Calculated properties

At the r²SCAN level, Fe$_3$Si (triiron silicide) (Pm$\bar{3}$n) shows a magnetic moment per atom of 1.91 μ_B/atom. In the lab, Fe3Si (D0_3, Fm-3m) shows a saturation moment per atom of 1.15 μB (polycrystal, 300 K, MPMS magnetometry).
At the RPBE level, the (0001) surface of Au2Hf3Zr4N6 (R-3m) (slab: large) shows an energy of fluorine adsorption with the revised Perdew–Burke–Ernzerhof (RPBE) functional of 0.33 eV.
At the r2SCAN+rVV10 level, the (011) surface of DyAl3C3 (Pnma) (remark: 4f levels left out) shows an ionization potential (IP) of 4.02 eV.
At the r²SCAN level, the CuAl (20$\bar{1}$) surface (P2/m) shows an E$_{surf}$ of 0.90 J/m².
At the r²SCAN level, Zr$_3$Sn (I4/mmm) shows an E$_{form}$ of -0.37 eV atom⁻¹.
At the r2SCAN+rVV10 level, a neutral vacant Ag site (VAg) in BaAgP (P6$_3$/mmc) shows a M$_{tot}$(with vacancy) − M$_{tot}$(pristine) of 0.00 μ_B.
At the PBE0 level, Ca24Mg7PtO32 (Fmmm) shows a magnetic moment per atom of 0.00 μ_B/atom.
According to DD-r2SCANH with spin-orbit coupling, ZnBeTe2 (Cmmm) has a theoretical bandgap energy of 2.19 eV.
At the r²SCAN level, 6H-BaTcO$_3$ (P6$_3$/mmc) shows a magnetic moment per atom of 0.00 μ_B/atom.
According to r²SCAN, an interstitial H atom (H$_\text{i}$) in ScMgSbTe (P4/mmm) has a single-atom hydrogen binding energy in the host of -1.13 eV, a change in cell volume induced by one extra hydrogen atom of 3.1 Å3 and a change in total magnetic moment of the cell on adding one H atom of 0.00 μ_B.
At the r²SCAN level, CO2 (P42/mnm) shows a high-frequency dielectric constant ε$_∞$ (r2SCAN) of 2.03.
At the r²SCAN level, CaSc$_8$SiS$_{10}$ (P1) shows a K$_0$ of 72 GPa.